Computed values

K₃Ni₅ZnAs₆ in Imm2, (001) surface plane by r²SCAN -> Ead (intact H₂O, r2SCAN) -0.68 eV
Hf₁₃Mo₃N₁₆ in Pm-3m by r²SCAN -> magnetic moment 0.0 Bohr magnetons per atom